{"compound": "4H-carborundum", "system": "substitutional titanium impurity at the silicon site, Si(k) site, total magnetization 0 μ_B (q = 0) and 1 μ_B (q = -1)", "method": "r2SCAN", "remark": "one charge would lose its carrier to a band; such barriers missed their lab check, and real ones can be far lower", "classical activation energy for electron capture at charge 0, from the CC diagram [eV]": 0.16}
{"compound": "monoclinic HfO2", "space_group": "P21/c", "system": "interstitial C, net spin 1 μB at charge +3 and 0 μB at charge +2, in a metastable form at charge +3", "method": "HISS", "remark": "one charge is never the lowest (negative U); the host also self-traps holes; such barriers missed their lab check, and real ones can be far lower", "classical activation energy for hole capture at charge +2, from the CC diagram [eV]": 0.01, "nonradiative hole capture barrier in the Marcus approximation, charge state +2 before capture [eV]": 0.02}
{"compound": "beta-trisilicon tetranitride", "system": "substitutional silver impurity at the silicon site, total magnetic moment 3 μB for q = 0 and 2 μB for q = -1", "method": "DD-r2SCAN", "remark": "from an extrapolated curve; such barriers missed their lab check, and real ones can be far lower", "classical activation energy for hole capture at charge -1, from the CC diagram [eV]": 0.34}
{"compound": "wurtzite GaN", "space_group": "P63mc", "system": "Ir on Ga's site, net spin 1 μB at charge +1 and 2 μB at charge 0", "method": "r2SCAN", "remark": "such barriers missed their lab check, and real ones can be far lower", "classical activation energy for electron capture at charge +1, from the CC diagram [eV]": 0.07, "Eb (Marcus), electron capture, q = +1 [eV]": 0.04, "nonradiative hole capture barrier in the Marcus approximation, charge state 0 before capture [eV]": 0.37}